Task: estimate the PBEsol, with HSE06's band energies result for ordered In1.5Ga0.5O3 (R3) (carriers: electrons).
Answer: percentage of n-type resistivity due to acoustic-phonon scattering, rounded to the nearest 5% 5 % and DOS effective mass m*d of electrons with HSE06 band energies 0.22 m₀

Q: What does PBEsol, with HSE06's band energies give for ordered In0.25Ga0.75N (P6_3mc)?
A: The percentage of n-type resistivity due to acoustic-phonon scattering, rounded to the nearest 5% is 15 %, the momentum relaxation time τm of electrons is 190 fs, the mobility of electrons along the most favourable axis, calculated with full matrix elements is 1900 cm²/Vs, the abs(S) at ne = 10¹⁸ cm⁻³ (same model) is 230 μV/K, the DOS effective mass m*d of electrons with HSE06 band energies is 0.17 m₀ and the μe ⊥ c (tetragonal, trigonal or hexagonal) is 1900 cm²/Vs.

Q: What does PBEsol, with HSE06's band energies give for NiAs-type BaO (P63/mmc) (carriers: electrons)?
A: The percentage of n-type resistivity due to acoustic-phonon scattering, rounded to the nearest 5% is 0.00 % and the DOS effective mass m*d of electrons with HSE06 band energies is 1.24 m₀.

Task: estimate the PBEsol, with HSE06's band energies result for LuBiO3 (R-3) (carriers: electrons).
Answer: percentage of n-type resistivity due to acoustic-phonon scattering, rounded to the nearest 5% 5 % and DOS effective mass m*d of electrons with HSE06 band energies 1.05 m₀

Q: What does PBEsol, with HSE06's band energies give for InGaO3 (R3c) (carriers: electrons)?
A: The percentage of n-type resistivity due to acoustic-phonon scattering, rounded to the nearest 5% is 15 % and the DOS effective mass m*d of electrons with HSE06 band energies is 0.23 m₀.

Task: estimate the PBEsol, with HSE06's band energies result for MgIn2SiP4 (I-42m) (carriers: electrons).
Answer: percentage of n-type resistivity due to acoustic-phonon scattering, rounded to the nearest 5% 5 % and DOS effective mass m*d of electrons with HSE06 band energies 0.41 m₀

Q: What does PBEsol, with HSE06's band energies give for BaSrZn4P4 (P-3m1) (carriers: electrons)?
A: The percentage of n-type resistivity due to acoustic-phonon scattering, rounded to the nearest 5% is 5 % and the DOS effective mass m*d of electrons with HSE06 band energies is 1.48 m₀.